First-principles data

compound; case; functional; remark; result
gaseous MoCl4; name: molybdenum tetrachloride; binary-encounter-Bethe (BEB) theory on G0W0 levels//ωB97X-D3(BJ); not checked against measurements; "maximum total electron-impact ionization cross section 18.2 Å²; electron energy at the peak of the ionisation cross section 70 eV"
gaseous Fe(C2H4)(CO)3; name: tricarbonyl(ethylene)iron; binary-encounter-Bethe (BEB) theory on G0W0 levels//ωB97X-D3(BJ); "not checked against measurements; a ground state's spin is unsure"; "maximum total electron-impact ionization cross section 19.0 Å²; electron energy at the peak of the ionisation cross section 90 eV"
gaseous ZnCl(hfac); name: chloro(hexafluoroacetylacetonato)zinc; binary-encounter-Bethe (BEB) theory on G0W0 levels//ωB97X-D3(BJ); this method missed its lab check; maximum total electron-impact ionization cross section 22.9 Å²
gaseous S2Cl2; name: disulfur dichloride; binary-encounter-Bethe (BEB) theory on G0W0 levels//ωB97X-D3(BJ); this method missed its lab check; maximum total electron-impact ionization cross section 14.1 Å²
gaseous TaF4(SMe); name: tetrafluoro(methanethiolato)tantalum; binary-encounter-Bethe (BEB) theory on G0W0 levels//ωB97X-D3(BJ); not checked against measurements; "maximum total electron-impact ionization cross section 14.8 Å²; electron energy at the peak of the ionisation cross section 92 eV"
gaseous Al(CF3)3; name: tris(trifluoromethyl)aluminium; binary-encounter-Bethe (BEB) theory on Hartree-Fock orbitals with an ωB97M-V threshold; "this method missed its lab check; its ionization threshold is unsure"; maximum total electron-impact ionization cross section 14.4 Å²
gaseous CrBr2; name: chromium dibromide; binary-encounter-Bethe (BEB) theory on G0W0 levels//ωB97X-D3(BJ); not checked against measurements; "maximum total electron-impact ionization cross section 12.0 Å²; electron energy at the peak of the ionisation cross section 67 eV"
gaseous CuCl(C2H4); name: chloro(ethylene)copper; binary-encounter-Bethe (BEB) theory on G0W0 levels//ωB97X-D3(BJ); not checked against measurements; "maximum total electron-impact ionization cross section 11.8 Å²; electron energy at the peak of the ionisation cross section 92 eV"
gaseous Ti(SH); name: (sulfanyl)titanium; binary-encounter-Bethe (BEB) theory on G0W0 levels//ωB97X-D3(BJ); not checked against measurements; "maximum total electron-impact ionization cross section 10.0 Å²; electron energy at the peak of the ionisation cross section 58 eV"
gaseous TaCl3I; name: trichloroiodotantalum; binary-encounter-Bethe (BEB) theory on G0W0 levels//ωB97X-D3(BJ); not checked against measurements; "maximum total electron-impact ionization cross section 20.3 Å²; electron energy at the peak of the ionisation cross section 64 eV"
gaseous P(SH)2; name: bis(sulfanyl)phosphorus; binary-encounter-Bethe (BEB) theory on G0W0 levels//ωB97X-D3(BJ); this method missed its lab check; maximum total electron-impact ionization cross section 12.6 Å²
gaseous Te(iPr); name: isopropyltellurium; binary-encounter-Bethe (BEB) theory on G0W0 levels//ωB97X-D3(BJ); "this method missed its lab check; a structure keeps a stray imaginary mode"; maximum total electron-impact ionization cross section 14.8 Å²
gaseous ZrF4; name: zirconium tetrafluoride; binary-encounter-Bethe (BEB) theory on G0W0 levels//ωB97X-D3(BJ); not checked against measurements; "maximum total electron-impact ionization cross section 8.35 Å²; electron energy at the peak of the ionisation cross section 115 eV"
gaseous GeMe3(OSiH3); name: trimethyl(siloxy)germane; binary-encounter-Bethe (BEB) theory on Hartree-Fock orbitals with an ωB97M-V threshold; this method missed its lab check; maximum total electron-impact ionization cross section 17.0 Å²
gaseous Si(SH)2; name: bis(sulfanyl)silicon; binary-encounter-Bethe (BEB) theory on G0W0 levels//ωB97X-D3(BJ); this method missed its lab check; maximum total electron-impact ionization cross section 12.4 Å²
gaseous HfOI2; name: diiodooxohafnium; binary-encounter-Bethe (BEB) theory on G0W0 levels//ωB97X-D3(BJ); not checked against measurements; "maximum total electron-impact ionization cross section 16.4 Å²; electron energy at the peak of the ionisation cross section 61 eV"